Computed values

Within PBE0-D3(BJ)//ωB97X-D3(BJ), the gas-phase dissociation IF2 → IF + F (remark: not checked against measurements) is found to have a bond cleavage energy at 0 K of 2.14 eV.

An N atom (in C8H25HfN4; bonded to 2 C and Hf; one of 2 alike) of reacted Hf(NMe2)4 (turned into C8H25HfN4 (with H from the slab, on Hf and O)) on OH-terminated m-HfO2(001) (7.6 bridging OH nm⁻²) (areal coverage of 0.95 per square nanometer) was studied in r2SCAN+rVV10 (remark: other products may be lower), where its nitrogen–carbon bond length equals 1.45 angstrom, its nitrogen–hafnium bond length equals 2.09 angstrom and its height relative to the topmost heavy atom of the surface before adsorption equals 3.5 angstrom.

Within rev-vdW-DF2, the reaction CH3CH2OH* → CH3CHOH* + H* on Ru(0001) is found to have a d_TS(C-H), breaking bond of 1.52 angstrom, a magnitude of the imaginary vibrational wavenumber at the saddle point, slab kept rigid of 915 cm^-1, a net Bader charge of the adsorbate at the transition state of -0.11 e and a zero-point energy contribution to the forward activation barrier of -0.16 eV.

Within DFT-HSE06, a carbon-on-oxygen substitution complexed with a tin-on-silicon substitution (C_O–Sn_Si) in low quartz (SiO2) (charge +1, spin 1/2, about C1 symmetry, nucleus: Sn with 2 O at 1.97 to 2.30 Å, part of the defect, 3.03 Å from the atom with the most spin) (remark: this charge is never the stable one) is found to have a net unpaired spin inside the atomic Voronoi polyhedron of 0.021 electrons, a s-projected spin magnetization within the atom's PAW sphere of 0.003 electrons and a l = 1 component of the spin population in the atom's PAW sphere of 0.018 electrons.

Within B2GP-PLYP-D3(BJ)//ωB97X-D3(BJ), dissociative electron capture by gaseous VCl3(NCO) to give VCl2(NCO)⁻ and atomic chlorine (remark: not checked against measurements) is found to have a thermochemical onset at 0 K of 0.37 eV.

the gas-phase dissociative electron attachment e⁻ + ZnEt(NHMe) → Zn(NHMe)⁻ + C2H5 was studied in r2SCAN-D4//ωB97X-D3(BJ) (remark: not checked against measurements), where its thermochemical onset at 0 K equals 1.54 eV.

Within ωB97X-D3(BJ), gaseous GeCl2(NH2) (name: amidodichlorogermanium) is found to have a charge on the Ge atom from Hirshfeld population analysis (HPA) of 0.37 e, a q_Hirshfeld per Cl atom of -0.16 e, a total Hirshfeld charge of the coordinated NH2 group of -0.04 e, a net Hirshfeld spin population at the Ge site of 0.56, a per-atom Cl Hirshfeld spin population of 0.13 and a Hirshfeld spin density on the amido ligand of 0.18.

Within DFT-r2SCAN, Mg-Ta co-doped wurtzite AlN with 25% Mg and 12.5% Ta on the cation sites ((0001) epitaxial film, -3% biaxial strain, alloy modeled by one Al30Mg12Ta6N48 SQS) (remark: not checked against measurements) is found to have a static dielectric tensor component ε_11 = ε_22 at constant strain (3 ∥ c) of 8.61 and an ε_zz (static, z ∥ c) at constant strain of 10.31.

Within r2SCAN ΔSCF on r2SCAN+rVV10 geometries, a surface N atom (bonded to 3 H and Al; donating 2 H bonds to N, donating an H bond to O; 0.1 Å below the adsorbate-free surface's top heavy atom) beside reacted acetic acid (split into C2H3O2 (with no bond to the surface) and H (on N)) on AlN(0001) slab with a mixed top termination of 75% Al–NH2 and 25% Al–NH3 (areal coverage of 1.00 per square nanometer) (remark: its lab check passed, but had no case like this; the slab has an unscreened polarization field; other products may be lower) is found to have a ΔBE_final(N 1s) vs. substrate peak of 1.16 eV.

Within r2SCAN molecular dynamics, the recoil ejection of H from the surface of Si(100)-(2×1) with H-saturated dimers (1 H on each dimer Si) (kick 25° from the outward normal at a random open azimuth to the H atom, which has 1 H-Si bond to the surface and is outermost, 1.18 nm² cell at 0 K) (remark: this method missed its lab check on differences between elements' cohesive energies) is found to have a recoil ejection threshold of 3.77 eV and a ratio of threshold recoil energy to frozen-atom removal energy of 1.07.

Within HSE06-D3//r2SCAN+rVV10, Nb(OEt)5 adsorbed on hydroxylated α-Al2O3(0001), with 15.3 bridging OH per nm² (coverage 0.73 per nm², intact) (remark: not checked against measurements; counts from the monomer, though the vapour can be largely dimers) is found to have a binding energy to the surface (negative if bound) of -2.07 eV.

Within transition-state theory with Eckart tunneling on PW6B95-D3(BJ)//ωB97X-D3(BJ), the gas-phase formation of Rh(CH2CHCH2)2(SiH3) and SiH3CH2CHCH2 from Rh(CH2CHCH2)3 and Si2H6 by silylation (remark: not checked against measurements) is found to have a log10 of the bimolecular rate constant in cm³/(molecule·s) at 100 °C (high-pressure limit) of -20.9, a log10 of the bimolecular rate constant in cm³/(molecule·s) at 200 °C (high-pressure limit) of -19.7, a log10 of the bimolecular rate constant in cm³/(molecule·s) at 300 °C (high-pressure limit) of -18.9 and a log10 of the bimolecular rate constant in cm³/(molecule·s) at 400 °C (high-pressure limit) of -18.4.